HSE06 gives a W-for-Hf substitution in ZrHfO4 in #7 (an ordered alloy) (remark: some electrons of W_Hf(-3) may be the host's own) a (1-/3-) level relative to the valence band maximum of 5.02 eV and a (1-/3-) level's depth below the conduction band minimum of 0.57 eV.
HSE06 predicts that ZrGeTe3Se in #36 has a calculated single-layer band gap of 1.14 eV.
r2SCAN predicts that a (100) slab of A15 SnMo3 in #223 (terminated by a half-occupied layer of Mo, with Mo2Sn beneath) has a directionally averaged tensile surface stress of 3.1 N/m.
r²SCAN with HSE06 band edges predicts that a F-for-S substitution in Zn3Se2S in #9 has an E_ZPL (hole capture, initial charge -1) of 1.73 eV, a reorganization energy for hole capture by the q = -1 defect of 0.72 eV, a peak emission energy E_em for hole capture at charge -1 (if radiative) of 1.01 eV and an emission FWHM at 300 K for hole capture in charge state -1 of 0.47 eV.